GeSi13 [Cm, #8], uniaxially strained by -0.8% along [010]; GFN1-xTB (tight binding); hole mass (harmonic mean over directions): 0.291 m_e